Computed values

Formula & Case & Theory & Remark & Binding energy E$_{b}$ of the silicon 2p3/2 level with respect to the vacuum level of the surface without adsorbates (calibrated to one measured line) [eV] & Silicon 2p3/2 core-electron binding energy shift (ΔCEBE) from the same level in the substrate [eV] & Initial-state term of ΔE$_{B}$(Si 2p3/2) relative to the substrate line [eV] & Final-state contribution to the Si 2p3/2 core-level shift relative to the substrate peak [eV] \\
\hline
Cl–Si(100)(2×1) with one Si–Cl bond per dimer atom & surface Si atom (bonded to Cl and 2 Si, and to F of the adsorbate; 2.0 Å below the adsorbate-free surface's top heavy atom; one of 2 alike) beside reacted XeF2 (split into Xe (with no bond to the surface) and 2 × F (on Si)), coverage 0.85 per nm² & r²SCAN ΔSCF on r²SCAN+rVV10 geometries & its lab check passed, but had no case like this; other products may be lower & 106.95 & 2.03 & 1.35 & 0.68 \\